1. freestanding (101)-oriented HfO2 thin film 8 cation layers thick, cut from the ferroelectric orthorhombic Pca2_1 phase, P ∥ c, Cl⁻(ads) on the P+ face and H⁺(ads) on the P− face, 1 of each per 36 Å² cell: one-shot HSE06 on r2SCAN+rVV10 orbitals and geometries (remark: this method missed its lab check; sensitive to the arrangement of H; the k-mesh can miss a band edge) ionisation potential from the bulk valence band maximum at the positively polarised face 8.25 eV, bulk-referenced ionization potential of the negatively polarized surface 6.87 eV
2. freestanding (011)-oriented ZrO2 thin film 12 cation layers thick, cut from the ferroelectric orthorhombic Pca2_1 phase, Ps along c, 1 × (OH⁻ on the + face, H⁺ on the − face) adsorbed per cell of area 38 Å²: one-shot HSE06 on r2SCAN+rVV10 orbitals and geometries (remark: this method missed its lab check; sensitive to the arrangement of H; the k-mesh can miss a band edge) ionisation potential from the bulk valence band maximum at the positively polarised face 8.04 eV, bulk-referenced ionization potential of the negatively polarized surface 6.79 eV
3. a free-standing (011) film of 8 cation layers cut from monoclinic (P21/c) Hf0.5Zr0.5O2, Hf and Zr in alternate planes, with 1 × (O replaced by NH) on each face per 38 Å² cell: r2SCAN+rVV10 (remark: not checked against measurements; sensitive to the arrangement of H; the k-mesh can miss a band edge) ionization energy of the surface with the higher vacuum level 6.13 eV, E_vac − E_VBM at the surface with the lower E_vac 6.09 eV, χ (face with higher E_vac) 2.05 eV, χ (surface with lower E_vac) 2.01 eV, computed Eg (counting any surface states) 4.08 eV